formula & symmetry & system & method & remark & result \\
\hline
(11-20)-oriented LaAl2Si2 surface & P-3m1, No. 164 & - & r2SCAN meta-GGA & - & surface energy γ 1.07 J m-2 \\
Rb2SeF6 & Fm-3m, No. 225 & H_i & the study of a defect (r2SCAN+rVV10, against HSE06's band edges) & - & ΔE_f of the defect at midgap under optimal growth conditions for its formation 1.22 eV \\
AcPd2 & I4/mmm, No. 139 & - & r2SCAN meta-GGA & - & net magnetization 0.00 μB per atom \\
(110)-oriented Ni3Ga7 surface & Im-3m, No. 229 & no spin & r2SCAN+rVV10 & - & work function φ 4.46 eV \\
WS2, doped with 10^20.4 cm⁻³ Ta, grown at 600 °C with anion share 0.3 and 10^−3.5 bar of hydrogen, annealed at 425 °C & - & - & HSE06 defect energies with mass action & hydrogen from H2 or its compound with the anion, whichever gives it the lower chemical potential & log10 of the hole concentration in cm⁻³ 19.75; μ − μ_sat -0.0795 eV \\
CsBaRh4Ge4 & P4/mmm, No. 123 & - & r2SCAN meta-GGA & - & mass per unit volume 6.96 g cm⁻³; E_hull (compound itself excluded from the hull) -3 meV per atom; atomization energy per atom 4.66 eV atom⁻¹; electronic density of states at the Fermi level N(E_F) 0.22 per eV per atom \\
Fe Σ5(310) with C and Mo & - & - & PBE & - & solute segregation energy -0.899 eV per solute; grain boundary embrittling potency -0.497 eV per solute; excess free volume per unit boundary area 0.927 Å \\
Mg2SnO4 & P4122 & - & r2SCAN+U, scaled to measurement & - & Mn²⁺ emission energy (r2SCAN+U) 2.54 eV \\
Ti5(CN2)N4 & R-3m, No. 166 & - & r2SCAN meta-GGA & - & net magnetization 0.00 μB per atom \\
KAcRh4As4 & C2/m, No. 12 & - & r2SCAN+rVV10 & - & net magnetization 0.00 μB per atom \\
Sr2MnRhSi2 & P-4m2 & - & r2SCAN meta-GGA & - & mass per unit volume 4.37 g cm⁻³; atomization energy per atom 4.19 eV atom⁻¹; electronic density of states at the Fermi level N(E_F) 0.292 per eV per atom \\
Y4Ti3WSi4 & P-42m, No. 111 & - & the learned potential PET-MAD, at its own relaxed structure and not DFT's & - & volume V after geometry optimisation with a machine-learned force field 20.24 Å³/atom; MLIP formation energy (MLIP-relaxed structures) -0.684 eV atom⁻¹; ML-potential decomposition energy (negative if stable, all structures relaxed with the same potential) 46 meV per atom \\